Calculated properties

| Compound | System | Functional | Mean separation of the defect's boron atom from 3 neighbouring carbon atoms [Å] |
|---|---|---|---|
| 4H-carborundum | B-for-Si substitution paired with a Cl-for-C substitution, 4H, q = 0, C1 defect symmetry | HSE06 at r²SCAN's lattice | 1.646 |